Simulation summary

compound & space group & system & method & remark & result & expt. \\
\hline
rhodium monotelluride & P6_3/mmc, No. 194 & - & RPBE & - & lattice constant a 4.089 Å; lattice constant c 5.740 Å & a = 3.99, c = 5.66 Å (NiAs type, X-ray diffraction) \\
gas-phase dissociative ionization e⁻ + InMe2(CH2tBu) → InMe(CH2tBu) + CH3⁺ + 2 e⁻ & - & - & B2GP-PLYP-D3(BJ)//ωB97X-D3(BJ) & not checked against measurements & thermochemical threshold energy at 0 K 12.41 eV & - \\
free pair of neutral sulfur and antimony atoms & - & lowest electronic state found, spin-unrestricted & scalar-relativistic Hartree-Fock & unlike r2SCAN's & net number of unpaired spins (0.4 Å apart) 3 & - \\
free pair of neutral beryllium and lanthanum atoms & - & lowest electronic state found, relative to the separate atoms & scalar-relativistic PBE0 & not checked against measurements & interaction energy (1.5 Å apart) 6.703 eV; interaction energy (1.6 Å apart) 4.594 eV; interaction energy (1.8 Å apart) 2.080 eV; interaction energy (2 Å apart) 0.383 eV; interaction energy (2.2 Å apart) -0.522 eV; interaction energy (2.4 Å apart) -0.914 eV & - \\
sinoite (disilicon dinitride oxide) & - & V_O, in its lowest form at each charge & DD-r²SCAN & not checked against measurements & transition level above valence band (0/-1) 6.74 eV; pressure coefficient of the transition level's height above the valence band (0/-1) 24 meV/GPa; pressure coefficient of the transition level's depth below the conduction band (0/-1) 39 meV/GPa & - \\
bare rutile SnO2(110) & - & ordered monolayer of the thiol C8H18S (R-SH → RS* + H*, R = octyl, H* on a surface anion) & BEEF-vdW on rev-vdW-DF2 geometries & this kind of calculation missed its lab check; sensitive to the slab's thickness; at one density or more, the slab's gap closes, so charge may pass between its sides & packing density with the lowest energy per molecule (out of 2.33, 3.11 and 4.66) 2.33 molecules/nm² & - \\
H-terminated Si0.5Ge0.5(100)-(2×1) (one H per dimer atom) & - & F atom (bonded to Ge of the surface) of reacted XeF2 (split into Xe (with no bond to the surface), F (on Si) and F (on Ge)), coverage 0.82 per nm² & HSE06 ΔSCF on r²SCAN+rVV10 geometries & its lab check passed, but had no case like this; one random arrangement of the alloy; other products may be lower & core-level F 1s binding energy (from the vacuum level of the adsorbate-free surface, calibrated to one measured line) 688.77 eV & - \\
2H-WS2 (space group P63/mmc) with Ta replacing 3.12% of the W atoms (5.7×10²⁰ cm⁻³) & - & bulk layered crystal, periodic array of neutral dopants, at the undoped r2SCAN+rVV10 lattice, no spin-orbit coupling & r²SCAN on r²SCAN+rVV10 geometries & the same calculation in HSE06 missed its lab check & computed change in the band gap on doping (between the host-like band edges) -0.036 eV & - \\
gaseous IrCp(C2H4)2 & - & name: (cyclopentadienyl)bis(ethylene)iridium & ωB97X-D3(BJ) & - & Hirshfeld charge on the Ir atom 0.20 e; Hirshfeld charge on the cyclopentadienyl ligand 0.03 e; least positive Hirshfeld charge on one ethylene ligand -0.12 e; most positive Hirshfeld charge on one ethylene ligand -0.11 e & - \\
tungsten adatom on iridium (111) & - & - & RPBE & the same calculation in r2SCAN+rVV10 missed its lab check on barriers & hopping diffusion barrier in the easiest direction 0.651 eV & - \\
a-GaZnO (Ga:Zn = 2:1) & - & Ga atom (bonded to 4 O; 3.58 Å from the defect) at an O vacancy holding one H (charge -1; as H on metal; the missing O was bonded to 2 Ga and 2 Zn; nearest metals Ga at 1.1 Å, Ga at 1.7 Å, Zn at 2.5 Å, Ga at 3.2 Å and Zn at 3.4 Å) & r2SCAN & not checked against measurements; a learned potential made the glass; metals trap two of the electrons, and in HSE06 such forms are almost never as stable as charge +1; includes a lasting rearrangement of the glass; without the cell's charged background, about 0.2 eV higher per unit of positive charge; with the core hole its sign may differ & initial-state Ga 1s binding-energy shift (relative to its element's mean in the defect-free film) -0.24 eV; initial-state Ga 1s binding-energy shift (relative to the same atom without the defect) -0.19 eV & - \\
aluminum adatom on the (110) face of fcc aluminum & - & ideal cut & r²SCAN + transition-state theory with r²SCAN vibrations & this method missed its lab check; this ideal face wouldn't be stable in equilibrium & log10 of the defect's own diffusion coefficient in cm²/s at 300 °C (across [-110]) -6.6 & - \\
B1 magnesia & - & V_O, charge +1, spin 1/2, about Oh symmetry, nucleus: O with 6 Mg at 2.09 to 2.11 Å, 4.65 Å from the atom with the most spin, mean of 12 alike & r²SCAN on HSE06 geometries & in a test radical the isotropic part was over 25% off the all-electron value & isotropic ¹⁷O hyperfine coupling a -1.21 MHz; axial ¹⁷O hyperfine coupling b (A∥ = a + 2b) -0.15 MHz & - \\
Ni(ads) on the MnP-type NiSi(011) surface (Si termination) & - & ideal cut, lowest-energy termination & RPBE + transition-state theory with r²SCAN vibrations & the same calculation in r2SCAN missed its lab check on pure metals' adatoms & log10 of the defect's own diffusion coefficient in cm²/s at 300 °C (along [100]) -8.6; log10 of the surface mass-transport diffusivity δD in cm³/s at 100 °C (along [100], stoichiometric crystal) -33.8; log10 of the surface mass-transport diffusivity δD in cm³/s at 300 °C (along [100], stoichiometric crystal) -25.3; log10 of the surface mass-transport diffusivity δD in cm³/s at 400 °C (along [100], stoichiometric crystal) -23.0 & - \\
antipolar orthorhombic (Pbca) ZrO2 with Bi on 12.5% of the cation sites and compensating vacancies on 3.12% of the O sites & - & stress-free, one quasi-random Zr28Bi4O62 cell & r²SCAN+rVV10 & not checked against measurements & shortest edge of the pseudocubic cell 5.084 Å; middle edge of the pseudocubic cell 5.155 Å; longest edge of the pseudocubic cell 5.298 Å & - \\
CF2 adsorbed at the bare (100) face of cubic TaN, distorted & - & coverage 0.65 per nm², intact & rev-vdW-DF2 & the same calculation in r2SCAN+rVV10 missed its lab check; the thin slab distorts; the surface is metastable, as it has a lower form; at best metastable, as a reacted form is lower in r2SCAN+rVV10 & adsorption energy (negative if bound) -2.26 eV & - \\
Hf0.5Zr0.5O2:Ti (6.25 cat%) in the monoclinic P21/c phase & - & clamped to the polar phase's (001) plane at -3% biaxial strain, in its own lowest orientation, one quasi-random Hf15Zr15Ti2O64 cell & r²SCAN+rVV10 & not checked against measurements & energy relative to the polar Pca21 film -37.6 meV per formula unit & - \\
reaction Ru(chd)(CO)3(g) + 8 Al(CH3)3(g) → RuAl6(s) + 2 AlH(CH3)2(g) + C6H6(g) + 3 CO(g) + 20 CH3(g) & - & chd: 1,3-cyclohexadiene & CCSD(T) with measured sublimation enthalpies and rev-vdW-DF2's formation energy of the solid & - & reaction enthalpy at 298 K 34.05 eV & - \\
free pair of neutral aluminum and lanthanum atoms & - & lowest electronic state found, classical scattering by the repulsive part of the potential, Al striking La at rest, by laboratory energy & scalar-relativistic r²SCAN & not checked against measurements & nuclear stopping cross section (at 119 eV) 146 eV Å²; nuclear stopping cross section (at 358 eV) 243 eV Å²; nuclear stopping cross section (at 1194 eV) 399 eV Å²; nuclear stopping cross section (at 3583 eV) 568 eV Å² & - \\
bond scission of adsorbed NH2N that gives NHN* and H* on ruthenium (10-15) & - & - & harmonic transition-state theory on r²SCAN+rVV10//rev-vdW-DF2 & the same calculation in rev-vdW-DF2 missed its lab check on barriers & log10 of the forward rate constant in s⁻¹ (200 °C) 7.5; log10 of the forward rate constant in s⁻¹ (300 °C) 8.4; log10 of the forward rate constant in s⁻¹ (400 °C) 9.1; log10 of the backward rate constant in s⁻¹ (300 °C, per site at unit coverages) -1.0 & - \\
the reaction Al(CH3)3I* → Al(CH3)2I* + CH3* on Cu(111) & - & - & r²SCAN+rVV10//rev-vdW-DF2 & the same calculation in rev-vdW-DF2 missed its lab check; an adsorbate has partly split & activation barrier from the adsorbed reactant 0.74 eV & - \\
T-phase (P4mm) KNbO3 (001) layer between two grounded Au (001) contacts & - & 17 cation planes thick, ending in NbO2, fcc Au strained to fit the film, abrupt single-domain model & PBEsol on r²SCAN+rVV10 geometries & the same calculation in HSE06 missed its lab check; sensitive to the k-mesh; carriers spilled into the film in r2SCAN+rVV10, so barriers and fields reflect a pinned band edge, not the interface & electron barrier (interface that the polarization points away from) -0.32 eV; electron barrier (interface that the polarization points toward) -0.37 eV; hole barrier (interface that the polarization points away from) 1.86 eV; hole barrier (interface that the polarization points toward) 1.91 eV & - \\
tin at the coincidence-lattice interface of molybdenum (110) with the titanium-terminated (111) face of TiN & - & one solute atom per 0.98 nm², matched at 14:13 surface cells, rotated by 0.8°, TiN strained by 0.2% and -2.7% & r2SCAN & not checked against measurements; an idealized interface, with no sites tried inside the TiN & segregation energy from a substitutional site in bulk Mo (negative if bound) (most stable site) -0.75 eV & - \\
α-AlF3(01-12) at its sixfold-coordinated site & - & ligand transfer F* + AlCl(CH3)2 → CH3* + AlFCl(CH3), which hands CH3 to a top Al atom (originally bonded to 6 F), 1.92 nm² cell & r²SCAN+rVV10 & the saddle may be that of another motion & Bader charge of the reacting F atom at the transition state -0.92 e; Bader charge of the reacting C atom at the transition state -0.75 e & - \\